When Sc on Mg's site next to a vacancy of Mg in MgO [Fm-3m] (charge -1) is calculated with r2SCAN meta-GGA (remark: such values missed their lab check, which had only other elements), the mean initial-state Mg 2p binding energy shift of 4 atoms at 3.8 Å from the defect centre, relative to the pristine crystal is -0.52 eV, the initial-state Mg 2p core-level binding energy shift relative to the pristine crystal for an atom 4.3 Å from the defect center is -0.53 eV, the mean initial-state Mg 2p binding energy shift of 2 atoms at 4.5 Å from the defect centre, relative to the pristine crystal is -0.63 eV and the mean initial-state Mg 2p binding energy shift of 2 atoms at 5.3 Å from the defect centre, relative to the pristine crystal is -0.65 eV.
When a Si vacancy decorated with 3 H atoms near the interface of SiO2 on Si-strained Si0.75Ge0.25(001) (at a depth of 3.5 Å in the Si0.75Ge0.25 from interface 1) is calculated with HSE06 hybrid DFT (remark: one site in one model; this method missed its lab check), the Fermi-contact term A_iso for Ge-73, atom of highest spin density, q = 0 is -148.5 MHz.
When hydroxylated monoclinic ZrO2(-111) with 2.3 terminal OH, 2.3 bridging OH and 2.3 H2O per nm², with CH4 adsorbed (coverage 0.75 × 10¹⁴ cm⁻², molecular state) is calculated with r2SCAN+rVV10 (remark: not checked against measurements), the adsorption energy, negative when adsorption is favourable is -0.25 eV.
We ran a mean-field microkinetic model on rev-vdW-DF2 (worse than guessing on published processes) on ruthenium thermal ALD on the Ru(10-11) surface by alternating Ru(TMM)(CO)3 and H2O pulses (doses: 10 Pa for 2 s then 100 Pa for 10 s, with 5 s purges, tmm: trimethylenemethane) (remark: this model missed its lab check; the model has no sink for the precursor's carbon, so any that stays limits growth; no growth of Ru, with solid C favoured; that may be false, as this functional puts deposition too far uphill) and found that its net growth per cycle (GPC) of Ru at 200 °C is 0.12 atoms/nm².
We ran r2SCAN-D4//ωB97X-D3(BJ) on the precursor complex in the gas-phase ligand metathesis of RuF5 with SiCl4 giving RuClF4 and SiCl3F (quartet PES) (remark: not checked against measurements) and found that its enthalpy relative to the separated reactants at 298 K is -70.1 kJ mol⁻¹.
When a gold atom occupying a gallium lattice site in beta-gallium oxide [No. 12] (6-fold O-coordinated Ga site, mean distance 2.00 Å, total magnetic moment 0 μB for q = 0 and 1 μB for q = -1) is calculated with HSE06 hybrid DFT, the mass-weighted displacement ΔQ between charge states 0 and -1 is 2.51 amu^½ Å and the largest atomic displacement between the 0 and -1 charge states is 0.22 angstrom.
We ran harmonic transition-state theory on RPBE//rev-vdW-DF2 on the dissociation of adsorbed HCOOH into adsorbed COOH and H on CH2CHCH2-precovered Ir(111) (2.9 CH2CHCH2 per nm²) (lateral cell area: 1.03 nm²) (remark: any barrier to entering the layer is left out) and found that its log₁₀ of the reaction probability per gas-surface collision at 300 °C, without blocking by the layer is -16.9.
When HCHO* dissociation to HCO* and H* on the Rh(111) surface at a Cp precoverage of 1.9 nm⁻² (lateral cell area: 1.57 nm²) is calculated with harmonic transition-state theory on r2SCAN+rVV10//rev-vdW-DF2 (remark: the same calculation in rev-vdW-DF2 missed its lab check on clean surfaces' barriers; the slab's lower magnetic state isn't used), the log10 k_fwd (s⁻¹) at 200 °C is 13.0, the log10 k_fwd (s⁻¹) at 300 °C is 13.1, the log10 k_fwd (s⁻¹) at 400 °C is 13.1 and the log10 of the backward rate constant in site⁻¹ s⁻¹ at 300 °C and unit coverages is 6.6.
We ran optB88-vdW//rev-vdW-DF2 on Si2H6 adsorbed on the F-precovered (14.5 nm⁻²), Si-terminated (112) surface of tetragonal WSi2 (lateral cell area: 1.24 nm²) (remark: the same calculation in rev-vdW-DF2 missed its lab check on clean surfaces; the surface itself rearranges; the layer rearranges into a lower form than its reference; the layer has a lower arrangement that the search missed; may include a further rebuilding of the surface) and found that its surface binding energy of the adsorbate, E_b (negative if bound) is -0.44 eV and its adsorption energy relative to that on the clean surface (positive = destabilized) is 0.03 eV.
We ran r2SCAN+rVV10 on a Zr monomer on Au(100) (remark: the adatom is metastable, as it's lower once it enters or rearranges the surface) and found that its closest Au separation at the energetically most favourable adsorption site is 2.63 angstrom, its adatom z coordinate at its ground-state site, with the clean surface's topmost atom at z = 0 is 1.24 angstrom, its Bader charge at the lowest-energy site is 1.71 e and its size of the adatom's Hirshfeld spin moment at its lowest-energy binding site is 0.00 μB.
We ran r2SCAN+rVV10 on the removal of one surface atom as Ge(g) on Ge(111) with a full H monolayer, one per outermost Ge, plus 21.7 adsorbed O per nm² (A = 1.25 nm² per surface cell) (remark: not checked against measurements; a rebuilt layer, which a real surface needn't reach; an upper bound) and found that its E_removal (easiest site found, any ligands from the surface) is 5.62 eV.
We ran ωB97X-D3(BJ) on an intermediate in the gas-phase ligand-exchange reaction ScBr3 + TiCl4 → ScBr2Cl + TiBrCl3 (singlet state, after bond formation but before bond cleavage) and found that its S − S(separated reactants) at 298 K and 1 bar is -154.3 J/(mol K) and its Hirshfeld charge of the first reactant fragment is -0.01 e.